Calculations on the reaction Ir(C2H4)(Cp)* → Ir(C2H4)* + (Cp)* on Ir(211) with r²SCAN+rVV10//rev-vdW-DF2 (remark: this method puts whole depositions too far uphill) yield a ΔEr (each adsorbed species calculated separately) of -1.07 eV. With rev-vdW-DF2, we obtain for the O-transfer step from adsorbed CCHCHCO to the Rh(111) surface, CCHCHCO* → CCHCHC* + O* (remark: not checked against measurements) a ΔEr (each adsorbed species calculated separately) of 0.00 eV. With PBEsol (partly with r²SCAN force constants) + T-matrix and Boltzmann transport, we obtain for the Bi_{Zn} defect in ZnO (q = +1, n_def = 1 × 10²⁰ cm⁻³, no scattering by free carriers) (remark: the same calculation in r2SCAN missed its lab check on dopants that give free carriers; the defect's scattering is probably a little low) a mean defect-induced phonon scattering rate at 1.5 THz of 280 ns⁻¹, a mean defect-induced phonon scattering rate at 2 THz of 61 ns⁻¹, a mean defect-induced phonon scattering rate at 3 THz of 52 ns⁻¹ and a mean defect-induced phonon scattering rate at 4 THz of 41 ns⁻¹. With scalar-relativistic CCSD(T), we obtain for a two-atom system of uncharged Ni and Ta in free space (zero of energy at infinitely separated atoms, lowest electronic state obtained) (remark: not checked against measurements; lacks spin-orbit coupling, which matters here; less sure, as one determinant describes the pair poorly) an E_int at R = 1 Å of 131.2 eV, an E_int at R = 1.1 Å of 77.48 eV and an E_int at R = 1.2 Å of 45.43 eV. With LAK on r²SCAN geometries, we obtain for a hydroxyl's H at interstitial H (charge -1; with two electrons trapped on metals) in amorphous In-Ga-Zn oxide (In:Ga:Zn = 2:1:1) (remark: such values missed their lab check, which had only other elements; a learned potential made the glass; most sites may ionize in a larger cell; some sites aren't minima in HSE06; most sites include a lasting rearrangement of the glass; most sites are probably less stable than at charge +1) a mean abs(C_Q) for ²H over the 4 sites whose O is coordinated to 1 In + 1 Ga of 0.216 MHz, a size of the quadrupole coupling C_Q of ²H (mean over the 3 sites where its O is bonded to 1 In, 1 Ga and 1 Zn) of 0.263 MHz and a mean abs(C_Q) for ²H over the 3 sites whose O is coordinated to 1 In + 2 Zn of 0.189 MHz. With transition-state theory on HSE06-D3(BJ)//r²SCAN+rVV10, we obtain for the reaction O-[C5H13O2Si]* + MoO2Cl2 → O-MoOCl2(O[C5H13O2Si])* at a full inhibitor layer of trimethoxy(propyl)silane (bound by Si(nPr)(OMe)3 + H* → SiC5H13O2* + CH4O; 1.6 per nm²) on amorphous Ta2O5 surface with an OH density of 4.7 nm⁻² (10 Pa gas pressure, 1.27 nm² cell) (remark: not checked against measurements; one patch of a glass that a learned potential made; the product can fall back, so it assumes a further step that takes 1 s; the slab has a lower form; with estimated vibrations) a log10 of the net turnover frequency in s⁻¹ at 250 °C, neglecting competing reactions of -6.2, a log10 of the net turnover frequency in s⁻¹ at 400 °C, neglecting competing reactions of -7.8 and a log10 of the net turnover frequency in s⁻¹ at 550 °C, neglecting competing reactions of -8.9. Calculations on nickel substituting for silicon at the Σ5 (210)[001] symmetric tilt grain boundary in fluorite NiSi2 (antisite atoms at a planar density of 1 per 1.30 nm²) with r²SCAN (remark: not checked against measurements) yield a minimum segregation energy over all sites, relative to a substitutional site in bulk NiSi2 (negative if bound) of -0.21 eV. With r²SCAN, we obtain for an O atom (bonded to 2 In and 1 Ga at 1.85 to 2.15 Å) (the higher in coupling of 2 such) in amorphous InGaO_x (In/Ga = 1/1) (sample 4, generated by quenching, no defect introduced) (remark: such values missed their lab check; a learned potential made the glass) a ¹⁷O quadrupole coupling constant (C_Q) of 5.23 MHz and an electric-field-gradient (EFG) asymmetry η of 0.22. Calculations on an O atom (neighbours Ga at 1.82 Å (which has 4 O), Zn at 1.92 Å (4 O), Zn at 1.94 Å (3 O); 3.19 Å from the defect) at interstitial H (charge -1; as H on metal; nearest metals Zn at 1.6 Å, In at 2.1 Å, Zn at 2.6 Å, Zn at 2.7 Å and Zn at 3.1 Å) in amorphous In-Ga-Zn oxide (In:Ga:Zn = 3:1:2) with HSE06 ΔSCF on r²SCAN geometries (remark: not checked against measurements; a learned potential made the glass; usually not the lowest form at this charge; without the cell's charged background, about 0.2 eV higher per unit of positive charge) yield an O 1s core-level shift (CLS) from the mean O binding energy in the pristine film of 0.03 eV. Calculations on randomly distributed Ir_Si substitutional defects in IrSi (space group Pnma) (12% of Si sites, equivalent to 6.0 per 100 total lattice sites, no thermal vibrations, isotropic average) with r²SCAN + Kubo-Greenwood on PBEsol geometries (remark: not checked against measurements; part may come from the host's own distortion; a cell changed shape, which a film might not allow) yield a residual electrical resistivity of 227 μΩ cm and a specific residual resistivity of the defects ρ0/c of 38 μΩ cm per % of sites. Calculations on the reaction CoCp(CO)2 → Co(C5H5)(CO)* + CO* (dissociative adsorption) on unpassivated Mo(110) surface (surface supercell of 1.12 nm²) with transition-state theory on r²SCAN+rVV10 (remark: this method missed its lab check on barriers) yield a log k (base 10, s⁻¹) referenced to the adsorbed state, T = 100 °C of 9.8, a log k (base 10, s⁻¹) referenced to the adsorbed state, T = 200 °C of 10.5, a log k (base 10, s⁻¹) referenced to the adsorbed state, T = 300 °C of 11.0 and a log k (base 10, s⁻¹) referenced to the adsorbed state, T = 400 °C of 11.4. Calculations on an O atom (neighbours Zn at 2.02 Å (which has 4 O), Zn at 2.05 Å (4 O), Zn at 2.11 Å (4 O), In at 2.13 Å (5 O); 2.62 Å from the defect) at an O vacancy (charge 0; the missing O was bonded to 2 In, 1 Ga and 1 Zn; nearest metals In at 1.7 Å, Zn at 1.9 Å, In at 2.5 Å, Ga at 2.6 Å and Zn at 3.5 Å) in amorphous In-Ga-Zn oxide (In:Ga:Zn = 4:2:3) with LAK on r²SCAN geometries (remark: such values missed their lab check; a learned potential made the glass; it may ionize in a larger cell) yield a ¹⁷O quadrupole coupling constant (C_Q) of 3.04 MHz and an electric-field-gradient (EFG) asymmetry η of 0.17. Calculations on the reaction TiCpNCl2* → TiCpCl2* + N* on N/Ti-terminated TiN(100) with harmonic transition-state theory on r²SCAN+rVV10//rev-vdW-DF2 (remark: the same calculation in rev-vdW-DF2 missed its lab check on barriers; DFT didn't follow the whole path) yield a log₁₀ of the forward rate constant kf (s⁻¹) at 200 °C of -11.8, a log₁₀ of the forward rate constant kf (s⁻¹) at 300 °C of -7.8, a log₁₀ of the forward rate constant kf (s⁻¹) at 400 °C of -4.9 and a common logarithm of the rate constant of the back reaction in s⁻¹ per site, at 300 °C and unit coverages of 8.0. With ωB97M-V/SMD//B3LYP-D4, we obtain for the first transition state in the aqueous cleavage of the Si-Si bond of Si(OH)2F-SiH3 (a cluster model of silicon) by OH⁻ (3 further explicit waters, etchant at 1 mol/L, associative path; at this point: Si-O forms) a Wiberg bond index of the Si–Si bond to the leaving group of 0.90, an IAO charge on the central Si atom of 1.57 e, an IAO-derived partial atomic charge on the Si being displaced of 0.29 e and a Wiberg bond order of the Si–O bond being formed of 0.18. With r²SCAN, we obtain for (Al,Gd):ZrO2, tetragonal P42/nmc, 6.25% Al plus 6.25% Gd cation-site substitution with compensating vacancies on 3.12% of O sites (zero stress, one Zr28Al2Gd2O62 special quasirandom structure (SQS)) (remark: not checked against measurements) an ε∞ (mean) of 4.90. With PBEsol at r²SCAN's lattice, we obtain for Al on Si's site next to C on Si's site in alpha-quartz SiO2 (space group P3221) (charge -1, C1 symmetry, local vibrational mode: the 3rd highest of 5, in a phonon gap) (remark: its lab check passed, but had no case like this) a ν_harm of 942 cm-1. Calculations on SiFI2⁺ formation from gas-phase SiHFI2 (e⁻ + SiHFI2 → SiFI2⁺ + H + 2e⁻) with CCSD(T)//ωB97X-D3(BJ) (remark: not checked against measurements) yield a thermochemical reaction threshold ΔE(0 K) of 11.26 eV. With r²SCAN, we obtain for La3Ir2 (space group R-3) (remark: the structure isn't fully relaxed) a unit-cell parameter a referred to hexagonal axes of 8.917 Å and a c (hexagonal axes) of 17.500 Å. Calculations on Sc2MgGa2 (space group P4/mbm) (r2SCAN structure) with HSE yield a ⟨vF⟩ of 4.85 ×10⁵ m/s. With B2GP-PLYP-D3(BJ)//ωB97X-D3(BJ), we obtain for the gas-phase dissociative electron attachment e⁻ + Hthd → (CH3)2CC(OH)CHC(O)C(CH3)3 + CH3⁻ (parent molecule: 2,2,6,6-tetramethyl-3,5-heptanedione (enol)) (remark: not checked against measurements) a thermochemical reaction threshold ΔE(0 K) of 3.15 eV. With HSE06 on r²SCAN+rVV10 geometries, we obtain for a free-standing (001) film of 6 cation layers cut from monoclinic (P21/c) HfO2 (with 1 × (O added as a peroxide) on each face per 26 Å² cell) (remark: this method missed its lab check; the k-mesh can miss a band edge) an E_vac − E_VBM(bulk) averaged over both surfaces of 8.66 eV. With one-shot HSE06 on r²SCAN+rVV10 orbitals and geometries, we obtain for a free-standing α-Ga2O3(0001) thin film (corundum, R-3c, 6 cation layers) (Miller indices referred to a 5.0 × 5.0 × 13.4 Å cell, 1 HF adsorbed per 22 Å² surface cell on each side) (remark: not checked against measurements; sensitive to the arrangement of H) an ionisation energy minus that of the adsorbate-free film (taken from the bulk valence band edge, mean of both sides) of 2.52 eV. Calculations on a Si atom (bonded to 2 H and I, and to O of the surface) of intact adsorbed SiH2I2 on amorphous Al2O3 with 7.2 OH per nm² (coverage 0.90 per nm²) with PBEsol ΔSCF on r²SCAN+rVV10 geometries (remark: not checked against measurements; one small patch, and a learned potential made the glass; the surface is metastable, as it has a lower form; partly dissociated, with a bond stretched by over 18%; a bond of the surface opens) yield a binding-energy shift ΔEB of the Si 2p3/2 level from that of Si bound to 2 H and 2 I in gaseous SiH2I2 of -0.94 eV. With HSE06-D3//r²SCAN+rVV10, we obtain for Ge(100)-(2×1) with one Cl on each dimer atom and adsorbed SiHCl3 (molecular adsorption, coverage 0.78 nm⁻²) (remark: not checked against measurements) a ΔE_ads (negative means binding) of -0.36 eV. With scalar-relativistic MP2, we obtain for a two-atom system of uncharged Tc and Bi in free space (energies in the center-of-mass system, collision at zero impact parameter, lowest state found) (remark: not checked against measurements; lacks spin-orbit coupling, which matters here) a closest-approach distance at 1 eV of 2.026 Å, a closest-approach distance at 3 eV of 1.946 Å and a closest-approach distance at 100 eV of 1.268 Å. With transition-state theory on r²SCAN+rVV10, we obtain for the reaction N-H* + PCl3 → N-PCl2* + HCl on NH2/NH-terminated amorphous Si3N4 (4.3 NH2/nm², 4.3 NH/nm²) (10 Pa gas pressure, 1.16 nm² cell) (remark: not checked against measurements; its edge-sharing tetrahedra may be unusually reactive; one patch of a glass that a learned potential made; the adsorbed by-product has given its proton to another atom; the slab has a lower form) an Ea for desorption of the gaseous product (Arrhenius, 250 °C) of 1.16 eV, a log10(A_des / s⁻¹) for the gaseous product at 250 °C of 16.2 and a log10 of the rate coefficient for desorption of the gaseous product in s⁻¹ at 250 °C of 5.1. With ωB97X-D3(BJ), we obtain for gaseous MoO2H (name: hydridodioxomolybdenum) a harmonic frequency 1 of 6 (lowest to highest) of 338 cm-1, a harmonic frequency 2 of 6 (lowest to highest) of 466 cm-1, a harmonic frequency 3 of 6 (lowest to highest) of 663 cm-1, a harmonic frequency 4 of 6 (lowest to highest) of 1032 cm-1, a harmonic frequency 5 of 6 (lowest to highest) of 1089 cm-1 and a harmonic frequency 6 of 6 (lowest to highest) of 1944 cm-1. With RPBE on r²SCAN+rVV10 geometries, we obtain for an MFM capacitor of tetragonal (P4mm) PbTiO3 (001) with its Ru-terminated RuAl(001) top and bottom electrodes shorted (17-cation-layer film, TiO2 termination, CsCl-structured RuAl strained to the film lattice, abrupt monodomain model) (remark: the same calculation in HSE06 missed its lab check; the electrode is strained by up to 8.0%; carriers spilled into the film in r2SCAN+rVV10, so barriers and fields reflect a pinned band edge, not the interface) an electron barrier height for polarization directed away from the interface of 0.53 eV, an electron barrier height for polarization directed toward the interface of -0.28 eV, a p-type SBH (polarization away from the interface) of 1.22 eV and a p-type Schottky barrier with polarisation pointing towards the interface of 2.02 eV. With r²SCAN+rVV10, we obtain for BiPh3 adsorbed on bare Cu(111) (molecular adsorption, coverage 0.67 nm⁻²) (remark: at best metastable, as a reacted form is lower in r2SCAN+rVV10) an adsorbate net charge from Bader analysis of 0.19 e and a ΔΦ_ads of -0.96 eV. Calculations on a Mo atom (bonded to O and 4 Cl, and to Ni of the surface) of intact adsorbed MoOCl4 on pristine NiAl(110) (adsorbed at a surface density of 1.08 × 10¹⁴ per cm²) with PBEsol ΔSCF on r²SCAN+rVV10 geometries (remark: its lab check passed, but had no case like this; may be in another magnetic state; its calibration, in a metal, may not carry over; at best metastable, as a reacted form is lower; less sure for a transition metal in a compound) yield a binding energy of the Mo 3d5/2 photoemission line (zero at the Fermi level, calibrated using one measured line) of 228.90 eV. Calculations on the oxidation of the Si-Si bond in the silicon cluster model Si(OH)3-SiH3 by Cl2 in aqueous solution (3 additional explicit water molecules, 1 M etchant, single-step oxidation) with ωB97M-V/SMD//B3LYP-D4 (remark: this method missed its lab check) yield a Gibbs energy of activation at 25 °C taken as the largest increase from the reactants or any preceding minimum of 84.5 kJ mol⁻¹, a log₁₀(k_TST/s⁻¹) per bond (25 °C, [etchant] = 1 M) of -2.0 and a log k2 (Eyring, per bond, k2 in M⁻¹ s⁻¹, 25 °C, infinite dilution) of -2.0. Calculations on interstitial hydrogen in amorphous indium gallium zinc oxide (In:Ga:Zn = 1:3:2) (simulation cell of 168 atoms, sample ID 4) with r²SCAN + transition-state theory (remark: a learned potential made the glass; not checked against measurements) yield a ratio of proton to deuteron diffusion coefficients at 100 °C of 2.4, a ratio of proton to deuteron diffusion coefficients at 200 °C of 1.9, a ratio of proton to deuteron diffusion coefficients at 300 °C of 1.7 and a ratio of proton to deuteron diffusion coefficients at 400 °C of 1.6.